crystal & space group & case & functional & total energy with respect to the C2/m configuration with 48% unlike-atom pairs [meV atom⁻¹] \\
\hline
Y3Sc4N7 & C2/m & C2/m order with 43% unlike pairs & PET-OMAD-S (machine-learned potential) & -0.867 \\